First-principles data

Calculations on a pair made of a Sc-for-Zr substitution and a Ga-for-Zr substitution in monoclinic ZrO2 (No. 14) (charge -1, spin 1/2, about C1 symmetry, nucleus: Sc with 7 O at 2.06 to 2.29 Å, part of the defect, 2.29 Å from the atom with the most spin) with r2SCAN on HSE06 geometries (remark: transition-metal guests' couplings missed their lab check; this charge is never the stable one) yield a ⁴⁵Sc isotropic hfc constant of -13.0 MHz and a ⁴⁵Sc dipolar hyperfine coupling constant T (A_∥ = a_iso + 2T) of 0.31 MHz.